DFT results

| formula | space group | case | functional | remark | result |
|---|---|---|---|---|---|
| Cr2MnZnF8 | C2/m | - | DFT (PBEsol) | not the ground state | formation energy -2.18 eV per atom |
| Cd₂Mg₂S₃Se (010) | Cm | film thickness 6.2 Å | DFT-LDA | - | ionization potential 6.10 eV |
| Y₈CTe₃S₃ | R3̄m | neutral vacant yttrium site (Va(Y)) (3-fold site), supercell size: 30 atoms | r2SCAN meta-GGA | - | mean outward shift of the defect site's first shell of neighbours 0.005 Å; largest shift of a host atom 0.141 Å |
| Cu₅Mg | F4̄3m | neutral magnesium on the copper site (Mg(Cu)) (6-fold site), supercell size: 48 atoms | AM05 | - | density of states within about 0.4 eV of the Fermi level 0.359 states/eV per atom |
| InAu₂Ni | I4/mmm | - | SevenNet-l3i5 (machine-learned potential) | without LO-TO splitting | highest zone-center phonon frequency 164 cm⁻¹ |
| Na2SVO4F3 | P-1 | neutral V vacancy (site 1 of 2), 44-atom cell | HSE06 hybrid DFT | - | calculated widest gap near the Fermi level 2.507 eV; calculated gap between filled and empty levels 2.507 eV; net spin moment of the cell 3 μB; largest spin moment on one atom 0.843 μB |
| KCaBrI2 | P21/m | (010) surface, 9.1 Å film | r2SCAN meta-GGA | - | calculated smallest direct gap 4.508 eV |
| Rh₄MoZr₅ (110) | P4/mmm | film thickness 9.3 Å | vdW-DF2 | doubtful | density of states within about 0.2 eV of the Fermi level 0.837 states/eV per atom |
| TlBa₂KI₆ | R3 | cesium-on-barium substitution (Cs(Ba)) (site 1 of 2), substituted fraction x = 1/8 | WC | doubtful: it includes the strain energy of another functional's geometry | substitution energy 2.72 eV |
| Al₂Pd | Fm3̄m | - | DFT (PBEsol) | - | density of states within about 0.4 eV of the Fermi level 0.384 states/eV per atom |
| Ge₃P₄ | P4̄3m | indium-on-germanium substitution (In(Ge)), substituted fraction x = 1/24 | N12 | doubtful: it includes the strain energy of another functional's geometry | substitution energy 0.73 eV |
| Rh₃MnHf₄ | P4/mmm | - | DFT (PBEsol) | - | lattice constant a 3.199 Å; lattice constant c 12.84 Å; density 13.62 g/cm³; mean distance to the nearest neighbour 2.752 Å; shortest distance between two atoms 2.717 Å |
| Zn₂Cd₂S₃Se | R3m | antimony-on-cadmium substitution (Sb(Cd)) (site 1 of 2), substituted fraction x = 1/8 | AM05 | - | net spin moment of the cell 0.914 μB; largest spin moment on one atom 0.456 μB |
| TiWZr₂Te₈ | C2/m | - | HSE06 hybrid DFT | doubtful: it includes the strain energy of another functional's geometry | formation energy -0.64 eV per atom |
| SnIn₂CdO₆ | R3 | lead-on-indium substitution (Pb(In)) (site 1 of 2), substituted fraction x = 1/6 | PET-MAD-S 1.6 (machine-learned potential) | - | substitution energy 2.50 eV |
| MnScSi (100) | P4/nmm | film thickness 3.7 Å | r2SCAN meta-GGA | doubtful: it includes the strain energy of another functional's geometry | surface energy 1.99 J/m² |
| Sn₄Ge₂STe₅ | P3m1 | neutral germanium on the tellurium site (Ge(Te)) (site 1 of 5), vs. pure elements, 36 atoms/cell | r²SCAN+SOC | doubtful: it includes the strain energy of another functional's geometry | formation energy 1.05 eV |
| NiCuF6 | R-3 | - | vdW-DF-cx | doubtful: it includes the strain energy of another functional's geometry | formation energy -1.48 eV per atom |
| Na4CdAs2 | R-3m | Sn substituting for As, 1 in 14 | TASK | - | net spin moment of the cell 1 μB; largest spin moment on one atom 0.298 μB |
| B2 AlRu | - | scandium-on-ruthenium substitution (Sc(Ru)), substituted fraction x = 1/16 | rVV10 | - | density of states within about 0.4 eV of the Fermi level 0.765 states/eV per atom |
| LaCu2Bi2S2O4 | C2/m | B substituting for S, 1 in 8 | r²SCAN+D3(BJ)-ATM | - | density of states within about 0.4 eV of the Fermi level 0.206 states/eV per atom |
| Ge5Si2 | Imma | - | HSE06 hybrid DFT | doubtful: the k-points may have missed a band edge, or a crossing of bands | calculated widest gap near the Fermi level 1.020 eV; calculated gap between filled and empty levels 1.020 eV |
| RhYBC | P4/nmm | neutral native rhodium interstitial (Rhᵢ), supercell size: 32 atoms | rMS-RPBEl | - | density of states within about 0.4 eV of the Fermi level 0.419 states/eV per atom |
| CrMnRh6 | P4/mmm | - | PBEsol+DMFT | - | largest lasting moment of a d shell in the paramagnet 3.597 μB; largest instantaneous moment of a d shell 3.772 μB |
| CuAg₈ (0001) | R3̄ | film thickness 6.9 Å | HSE06 hybrid DFT | doubtful | work function 4.38 eV |
| Mn2CoSb | F-43m | neutral Co-on-Mn antisite (next to 4 Mn and 4 Sb), 32-atom cell | BEEF-vdW | doubtful | density of states within about 0.4 eV of the Fermi level 0.777 states/eV per atom; spin polarisation near the Fermi level 58.25 %; net spin moment of the cell 34 μB; largest spin moment on one atom 3.228 μB |
| PdMoHf₄ (110) | P4/mmm | film thickness 9.4 Å | r2SCAN meta-GGA | - | surface energy 1.87 J/m² |
| Mg2AuGa2 | C2/m | Cu substituting for Au, 1 in 6 | DFT (PBEsol) | - | density of states within about 0.4 eV of the Fermi level 0.304 states/eV per atom |
| LaBaNO (112̄0) | R3m | film thickness 9.4 Å | DFT (PBEsol) | - | surface energy 0.95 J/m² |
| fluorite-type In₂Au | - | ruthenium-on-indium substitution (Ru(In)), 12.5% Ru-doped | HSE06 hybrid DFT | doubtful | net spin moment of the cell 2.059 μB |
| Ga₅P₃As₂ (100) | Imm2 | film thickness 3.9 Å | DFT (PBEsol) | - | ionization potential 5.43 eV |
| Co₂CdF₆ (112̄0) | P3̄1m | film thickness 10.3 Å | HISS | - | electron affinity 3.59 eV |